Simulation summary

r2SCAN meta-GGA gives O diffusion along the Σ9 (221)[1-10] symmetric tilt grain boundary in bcc Mo (remark: this method missed its lab check; the path in the bulk is nearly flat, and its top is unsure) a minimum activation energy over directions, referenced to bulk diffusion of 1.36 eV and a ΔQ + E_seg for the direction of lowest activation energy, with ΔQ = Qgb − Q_bulk of -1.48 eV. r2SCAN meta-GGA predicts that Bi diffusion within the Σ5 symmetric tilt grain boundary with (210) boundary plane and [001] tilt axis in fcc Cu (remark: this method missed its lab check; may depend on the cell's width) has a minimum activation energy over directions, referenced to bulk diffusion of 0.18 eV and a ΔQ + E_seg for the direction of lowest activation energy, with ΔQ = Qgb − Q_bulk of -1.64 eV.